| Crystal | Space group | Case | Functional | Result |
|---|---|---|---|---|
| tetragonal InGa4As2Sb3 | I-4m2, No. 119 | - | r²SCAN | lattice constant a 4.257 Å; lattice constant c 30.32 Å |
| IrO2 | P42/mnm | Pb substituting for Ir, 1 in 8 | r²SCAN | lattice constant a 4.544 Å; lattice constant c 3.202 Å; mean distance from the doped site to its 6 nearest neighbours 2.123 Å; change in volume per atom 3.825 % |
| VWSi4 | P4/mmm | Ge substituting for Si (next to 5 Si, 1 V and 4 W), 1 in 16 | r²SCAN | lattice constant a 3.176 Å; lattice constant c 7.796 Å; mean distance from the doped site to its 10 nearest neighbours 2.635 Å; change in volume per atom 0.825 % |
| monoclinic tungsten boride (WB) | C2/c, No. 15 | Br dopant on a B site, on 1 of 14 sublattice sites | r²SCAN | lattice constant a 3.203 Å; lattice constant b 8.666 Å; lattice constant c 3.160 Å; mean distance from the doped site to its 2 nearest neighbours 2.398 Å; change in volume per atom 6.016 % |